V4Mn2Al3C3 [C2/c]
functional: r²SCAN
minimum V–C interatomic distance: 1.99 Å
minimum Mn–C interatomic distance: 2.03 Å
minimum Mn–Al interatomic distance: 2.66 Å

(NH4)2HAsO4 [P21/c]
functional: r2SCAN+rVV10
minimum H–O interatomic distance: 1.01 Å
minimum N–H interatomic distance: 1.03 Å
minimum As–O interatomic distance: 1.68 Å